A surface Ta atom (bonded to 10 Ta, and to F and Mo of the adsorbate; 0.1 Å above the adsorbate-free surface's top heavy atom; one of 2 alike) beside reacted MoF6 (split into F4Mo (on Ta) and 2 × F (on Ta)) on clean Ta(110) (adsorbate coverage of 0.81 per nm²) was studied in PBEsol ΔSCF on r2SCAN+rVV10 geometries (remark: its lab check passed, but had no case like this; other products may be lower), where its core-level Ta 4f7/2 binding energy (from the Fermi level, calibrated to one measured line) equals 22.09 eV and its core-level Ta 4f7/2 binding-energy shift (relative to the substrate's own line) equals 0.53 eV.
A surface Ta atom (bonded to 5 N, and to O of the adsorbate; 0.6 Å below the adsorbate-free surface's top heavy atom; one of 4 alike) beside intact adsorbed dicobalt hexacarbonyl tert-butylacetylene on adsorbate-free cubic-phase TaN(100) with structural distortion (adsorbate coverage of 0.65 per nm²) was studied in r2SCAN ΔSCF on r2SCAN+rVV10 geometries (remark: its lab check passed, but had no case like this; the thin slab distorts; the surface is metastable, as it has a lower form; a lower magnetic state wasn't used; partly dissociated, with a bond stretched by over 18%; the slab is probably too thin, so it may be 0.4 eV off; its calibration, in a metal, may not carry over), where its core-level Ta 4f7/2 binding energy (from the Fermi level, calibrated to one measured line) equals 24.07 eV.